DFT results

At the rev-vdW-DF2 level, the surface reaction CH2C(O)CCHC* + O* ⟶ CHC(O)CCHC* + OH* on the Ir(100) slab (remark: a lower path, on which other bonds change too, may exist) shows a C–H distance in the transition state, breaking bond of 1.41 Å, a length of the forming H-O bond in the transition state of 1.24 Å, a rigid-slab imaginary frequency at the first-order saddle point, given as a positive number of 1518 cm^-1, a net Bader charge of the adsorbate at the transition state of -1.23 e and a ΔZPE‡ (forward) of -0.15 eV.
At the rev-vdW-DF2 level, the reaction Rh(EtCp)(chd)* → Rh(cyclo[CH2CHCHCHCHCH])(EtCp)* + H* on Rh(111) precovered with 1.3 (EtCp) per nm² (1.57 nm² cell, chd: 1,3-cyclohexadiene) shows a C–H distance in the transition state, breaking bond of 1.49 Å, a rigid-slab imaginary frequency at the first-order saddle point, given as a positive number of 869 cm^-1, a net Bader charge of the adsorbate at the transition state of 0.00 e and a ΔZPE‡ (forward) of -0.15 eV.